Simulation summary

* In4AsP3 (space group P-43m), interstitial Ni, an ordered alloy: r2SCAN+rVV10 shortest Ni–P bond length, q = +1 2.27 angstrom